α-aluminium oxide (No. 167), tantalum substitutional on aluminum (TaAl), charge -1, spin 3/2, about C3 symmetry, nucleus: O with 4 Al at 1.85 to 2.00 Å, 3.23 Å from the atom with the most spin, mean of 3 alike; DD-PBE0 on HSE06 geometries; isotropic hyperfine parameter a for ¹⁷O -1.83 MHz; axial component of the ¹⁷O hyperfine tensor, (A∥ − A<sub>iso</sub>)/2 -0.52 MHz; e²qQ/h for ¹⁷O 2.29 MHz; N↑ − N↓ in the atom's Voronoi cell 0.016 electrons
m-hafnium dioxide, copper–silicon complex (Cu<sub>i</sub>–Si<sub>Hf</sub>), charge +2, spin 1/2, about C1 symmetry, nucleus: O with 1 Si at 1.80 Å, 1 Cu at 1.96 Å and 2 Hf at 2.26 to 2.31 Å, 1.96 Å from the atom with the most spin; r2SCAN on HSE06 geometries (remark: in a test radical the isotropic part was over 25% off the all-electron value); isotropic hyperfine parameter a for ¹⁷O -46.0 MHz; axial component of the ¹⁷O hyperfine tensor, (A∥ − A<sub>iso</sub>)/2 -17.9 MHz